Calculated properties

Formula	Symmetry	System	Theory	Result	observed
hexagonal TaHf2NaN4	P63/mmc, No. 194	-	r2SCAN meta-GGA	mass density 10.76 g cm⁻³; signed distance to the hull of all other phases (positive above) 33 meV atom⁻¹; atomization energy per atom 6.67 eV/atom	-
orthorhombic NaB13C2	Imma, No. 74	-	r2SCAN meta-GGA	mass density 2.50 g cm⁻³; signed distance to the hull of all other phases (positive above) -55 meV atom⁻¹; atomization energy per atom 6.24 eV/atom	-
orthorhombic Al2SbAs	Pmc21, No. 26	-	r²SCAN+rVV10	mass density 4.03 g cm⁻³; signed distance to the hull of all other phases (positive above) 32 meV atom⁻¹; atomization energy per atom 3.73 eV/atom	-
trigonal Te	-	NSP calculation	r²SCAN+rVV10	mass density 6.19 g cm⁻³; atomization energy per atom 2.51 eV/atom	Te (P3121): cohesive energy 193 kJ/mol (atomisation enthalpy at 298 K); Te (hexagonal-rhombohedral, P3121): density 6.25 g/cm³